Within r2SCAN, Zr₂Ir₃Si₅ (Ibam) is found to have a shear modulus of 80 GPa and a tensile modulus of 213 GPa.